DFT results

[r2SCAN] La2ScSn2 in P4/mbm: DOS(EF) (with SOC) = 0.58 per eV per atom
[r2SCAN] La2PtZn7 in P-4m2: DOS(EF) (with SOC) = 0.62 per eV per atom, cohesive energy with SOC = 2.78 eV per atom
[r2SCAN] La2RhIrGa in P4/nmm: DOS(EF) (with SOC) = 0.42 per eV per atom
[r2SCAN] Ta2Nb3Ru3 in R3m: DOS(EF) (with SOC) = 0.37 per eV per atom, cohesive energy with SOC = 6.89 eV per atom
[r2SCAN] NiIrCu2 in P4mm: DOS(EF) (with SOC) = 0.61 per eV per atom, cohesive energy with SOC = 4.62 eV per atom
[r²SCAN+rVV10] La5RhTe4 in I4/mmm: DOS(EF) (with SOC) = 0.56 per eV per atom
[r²SCAN+rVV10] Ba2PtGaN in P2_1/m: DOS(EF) (with SOC) = 0.26 per eV per atom
[r2SCAN] Pt5Au in C2/m: DOS(EF) (with SOC) = 1.28 per eV per atom
[r²SCAN+rVV10] Mg2In4Bi3 in P-1: DOS(EF) (with SOC) = 0.41 per eV per atom
[r2SCAN] Pt9Sn2Sb in P4/mmm: DOS(EF) (with SOC) = 0.30 per eV per atom
[r2SCAN] CoInSn in F-43m: DOS(EF) (with SOC) = 0.67 per eV per atom
[r²SCAN+rVV10] Ca2As2Te in I4/mmm: DOS(EF) (with SOC) = 0.27 per eV per atom
[r2SCAN] Pt2CuGa in Cmmm: DOS(EF) (with SOC) = 0.30 per eV per atom
[r2SCAN] Sr2PtAu3Al4 in P-4m2: DOS(EF) (with SOC) = 0.46 per eV per atom
[r2SCAN] NbVIr2 in P4/mmm: DOS(EF) (with SOC) = 0.52 per eV per atom, cohesive energy with SOC = 6.54 eV per atom
[r²SCAN+rVV10] SnAs4Te7 in P-3m1: DOS(EF) (with SOC) = 0.017 per eV per atom
[r2SCAN] AmZnPO in R-3m: DOS(EF) (with SOC) = 0.54 per eV per atom
[r2SCAN] Rb2UTe3O12 in R-3m: DOS(EF) (with SOC) = 0.09 per eV per atom
[r2SCAN] FePt6Sn in P4/mmm: DOS(EF) (with SOC) = 0.45 per eV per atom
[r2SCAN] Hf3Zr2Mn in Cmmm: DOS(EF) (with SOC) = 0.53 per eV per atom, cohesive energy with SOC = 5.39 eV per atom
[r2SCAN] WNi2Rh2 in C2/m: DOS(EF) (with SOC) = 1.16 per eV per atom, cohesive energy with SOC = 5.53 eV per atom
[r2SCAN] CoSn-type RhPb: DOS(EF) (with SOC) = 0.36 per eV per atom
[r2SCAN] Ca2Pd6Te in C2/m: DOS(EF) (with SOC) = 0.52 per eV per atom
[r2SCAN] Cs2Cu3AcF12 in R-3m: DOS(EF) (with SOC) = 0.04 per eV per atom